DFT results

With PET-MAD-S 1.6 (machine-learned potential), we obtain for orthorhombic ordered GaP$_{0.2}$Sb$_{0.8}$ (space group Imm2) a formation energy of -0.26 eV/atom.